Simulation summary

Within LDA, S2 Zr1 (P42/nmc, #137) is found to have a theoretical E_gap of 0.62 eV. Measurements on S2 Zr1 (phase not stated) find a band gap of 1.68 eV (single crystal, 298 K, indirect, E perpendicular to c, optical transmission).
Within HSE06, KInClBr (P4mm) (+2% biaxial strain in the (100) plane) is found to have a theoretical E_gap of 3.36 eV.
Within GW (G₀W₀@PBE), Li2 S4 Sn1 Sr1 (I-42m, #121) (under uniaxial strain of +1.2% in the [100] direction) is found to have a theoretical E_gap of 3.91 eV. As measured, unstrained Li2 S4 Sn1 Sr1 (tetragonal, I-42m) has a band gap of 3.1 eV.
CaPbZrHfO6 (I-4) (on the lattice of SrPbZrHfO6) was studied in HSE06@PBE, where its theoretical E_gap equals 4.70 eV.
Ta3S4 (C2/m) (+2% uniaxial strain along [100], other dimensions held) was studied in PBE, where its theoretical E_gap equals 0.00 eV.
Within WC, cubic ZrO2 is found to have a theoretical E_gap of 3.30 eV. In experiments on it, the band gap is 5.8 eV (cubic fluorite, indirect).
Within PBEsol, Al2 La1 O6 Y1 (I-42m, #121) (under uniaxial strain of -0.5% in the [001] direction) is found to have a theoretical E_gap of 3.64 eV.
ferroelectric LiTaO3 (R3c, #161) (-4.5% biaxial strain parallel to (0001), zero out-of-plane strain) was studied in PBE, where its theoretical E_gap equals 4.12 eV. When unstrained LiTaO3 (R3c) is measured, the band gap is 4.7 eV.
Within PBEsol, rock-salt GeTe (Fm-3m, #225) (P = 4 GPa) is found to have a theoretical E_gap of 0.00 eV. Experimentally, GeTe (amorphous) at ambient pressure has an optical gap of 0.7 eV (298 K, Tauc extrapolation, optical absorption).
A freestanding sheet of ordered W0.5Mo0.5S2 (biaxial strain ε∥ = -0.5%) was studied in r2SCAN, where its theoretical E_gap equals 1.88 eV.
anatase HfO2 (I41/amd) was studied in PBE0@PBE, where its theoretical E_gap equals 7.02 eV. Experimentally, HfO2 (phase not stated) has a band gap of 5.8 eV (approximate value).
Al2 As5 In4 Sb1 (Cm, #8) (-1% biaxial strain parallel to (100)) was studied in HSE06, where its theoretical E_gap equals 0.97 eV.